First-principles data

[Rh(H2O)6]^3+ + C3H2O4^2- = [Rh(C3H2O4)(H2O)4]^+ + 2 H2O (aqueous), ligand, in any protonation state: malonate by ωB97M-V/SMD//B3LYP-D4 with 12 explicit outer waters plus a DLPNO-CCSD(T) correction found without them (remark: the same calculation in ωB97M-V/SMD missed its lab check; the method's mean absolute error on like measurements is 2.3 log units) => base-10 logarithm of the binding constant K at 25 °C 19.4
reaction TiO(CH3CH(CH3)O)2* ⟶ TiO(CH3CH(CH3)O)* + CH3CH(CH3)O* on a TiN(100) slab terminated by N and Ti by harmonic transition-state theory on rev-vdW-DF2 (remark: this method missed its lab check on barriers) => 200 °C forward rate constant, log10(k/s⁻¹) -8.4, 300 °C forward rate constant, log10(k/s⁻¹) -4.7, 400 °C forward rate constant, log10(k/s⁻¹) -2.2, log10 of the reverse rate coefficient in s⁻¹ per surface site at 300 °C, for unit coverages of the reacting species 5.7
amorphous indium gallium zinc oxide with an atomic ratio of In:Ga:Zn = 2:1:1, In atom (bonded to 5 O; to 6 O without the defect; 2.60 Å from the defect) at an O vacancy with one H 3.4 Å away (charge -1; as H on metal; the missing O was bonded to 3 In and 1 Zn; the metals nearest to the vacant site are Ga at 1.6 Å, In at 1.7 Å, In at 2.4 Å, Zn at 3.0 Å and In at 3.6 Å) by LAK on r2SCAN geometries (remark: such values missed their lab check, which had only other elements; a learned potential made the glass; metals trap two of the electrons, and in HSE06 such forms are almost never as stable as charge +1; the sign means little, as η is near 1) => ¹¹⁵In quadrupole coupling C_Q (eQV_zz/h) -188 MHz
O-site F dopant in a-In2O3, 4-fold O site, pre-defect In–O distances 2.06/2.13/2.21/2.44 Å by HISS (remark: a learned potential made the glass; not checked against measurements; one site in one model) => Fermi level, counted upwards from the conduction band minimum, at which the ion takes two electrons and parts into a neutral O vacancy and a distant ion (charge +1) 0.16 eV
In impurity at a Σ19 [1-10](331) symmetric tilt GB in fcc Cu, area per solute atom of 1.11 nm² by DFT (r2SCAN) (remark: only its sign was checked against measurements) => change in ideal work of separation per segregant atom, Rice-Wang thermodynamic model, segregant at its most favourable site on either fracture surface (negative if embrittling) -0.84 eV, change in work of separation per unit area (solute at its most stable site on either fracture surface) -0.12 J m-2
ZnO (zinc oxide), gallium–silver complex (GaZn–AgZn), charge +1, spin 1/2, about C1 symmetry, nucleus: Ga with 4 O at 1.83 to 1.87 Å, part of the defect, 3.53 Å from the atom with the most spin by hybrid DFT (HSE06) (remark: the isotropic part lacks core polarization) => principal value of A(⁶⁹Ga) closest to zero -0.35 MHz, intermediate-magnitude principal value of the ⁶⁹Ga hyperfine tensor -1.08 MHz, gallium-69 hyperfine parameter along the principal axis of strongest coupling -1.27 MHz
aqueous reaction HOCl + H16OSi10 (SMILES O[SiH]1[SiH]2[SiH2][SiH]3[SiH2][SiH]([SiH2]2)[SiH2][SiH]1[SiH2]3) → HCl + H16O2Si10 (SMILES O[Si]1(O)[SiH]2[SiH2][SiH]3[SiH2][SiH]([SiH2]2)[SiH2][SiH]1[SiH2]3), 1 M in pure H2O, no dissociation, no explicit solvent waters by LC-ωPBE-D3(BJ)/SMD//B3LYP-D4 (remark: checked against only a few measurements) => reaction free energy at 25 °C -352.2 kJ mol⁻¹
gas-phase silylation MoCp2Cl2 + SiH4 → Mo(SiH3)CpCl2 + CpH by transition-state theory with Eckart tunneling on r2SCAN-D4//ωB97X-D3(BJ) (remark: not checked against measurements; needs a change of spin, so may be far slower; another path, which needs no crossing of spins, may set the rate) => log10 k_HPL (triplet pathway, T = 100 °C, k in cm³/molecule/s) -35.7, log10 k_HPL (triplet pathway, T = 200 °C, k in cm³/molecule/s) -30.9, log10 k_HPL (triplet pathway, T = 300 °C, k in cm³/molecule/s) -27.7, log10 k_HPL (triplet pathway, T = 400 °C, k in cm³/molecule/s) -25.4
zinc-blende aluminum phosphide, gadolinium on the aluminum site (GdAl) by hybrid DFT (HSE06) (remark: a charge may not be stable; 4f levels left out) => trap level Et − Ev (+/0) 0.23 eV, trap depth Ec − Et (+/0) 2.05 eV
a single Ni adatom on bare β-Mo2N(001) by transition-state theory on RPBE with rev-vdW-DF2's prefactor (remark: the same calculation in r2SCAN+rVV10 missed its lab check on barriers) => hopping rate per path in the second easiest direction at 25 °C 0.0010 s⁻¹, hopping rate per path in the second easiest direction at 100 °C 1.2 s⁻¹, hopping rate per path in the second easiest direction at 250 °C 3500 s⁻¹, hopping rate per path in the second easiest direction at 400 °C 300000 s⁻¹
SiH2I2 adsorbed on Si-terminated NbSi2(10-12) precovered with 16.3 F per nm², 1.53 nm² cell by r2SCAN+rVV10//rev-vdW-DF2 (remark: the same calculation in rev-vdW-DF2 missed its lab check on clean surfaces; the surface itself rearranges; it may split as it lands; the layer has a lower arrangement that the search missed; may include a further rebuilding of the surface) => surface binding energy of the adsorbate, Eb (negative if bound) -0.46 eV
InAl3P4 (P-43m), interstitial Ti, an ordered alloy, with the pure elements as reservoirs by rev-vdW-DF2 with HSE06 band edges (remark: a lower state may be missing; not checked against measurements) => formation energy (EF = Eg/2) 1.67 eV, favoured charge state with the Fermi energy at the middle of the band gap 1 e
AlN (aluminum nitride), nitrogen interstitial (N_i), net spin moment: 1 μB for charge +2, 2 μB for charge +1 by DD-r2SCAN (remark: such values missed their lab check) => energy released on relaxing charge state +2 from the equilibrium geometry of charge state +1 to its own 1.07 eV, Huang-Rhys parameter for charge state +2, from the relaxed geometry of charge state +1 28, effective vibrational energy ħΩ of the charge +2 state along the +2/+1 configuration coordinate 33 meV, energy released on relaxing charge state +1 from the equilibrium geometry of charge state +2 to its own 1.70 eV, Huang-Rhys parameter for charge state +1, from the relaxed geometry of charge state +2 26, effective vibrational energy ħΩ of the charge +1 state along the +2/+1 configuration coordinate 61 meV
Li-Sc codoped zincblende ZnO with 4.17% and 4.17% of the cations replaced, respectively, zero pressure, one Zn44Li2Sc2O48 SQS by DFT (r2SCAN) (remark: not checked against measurements) => a-axis lattice constant 4.559 Å
Al (aluminum) (Fm-3m), vacancy-mediated migration of silicon, replacing aluminum, with an aluminum-site vacancy as its partner by PBEsol on r2SCAN geometries (remark: not checked against measurements) => 3D migration barrier 0.59 eV, highest saddle-point energy for solute jumps, relative to the most stable solute–vacancy pair 0.59 eV, Eb(solute–vacancy), with Eb > 0 for attraction 0.06 eV
amorphous In-Ga-O with In:Ga = 3:1, O atom (bonded to 3 In and 1 Ga; 2.86 Å from the defect) at an O vacancy holding one H (charge +1; as H on metal; the missing O was bonded to 4 In; nearest metals In at 2.2 Å, In at 2.4 Å, In at 2.6 Å, In at 2.7 Å and Ga at 2.9 Å) by LAK on r2SCAN geometries (remark: such values missed their lab check; a learned potential made the glass) => ¹⁷O quadrupole coupling constant (C_Q) 3.26 MHz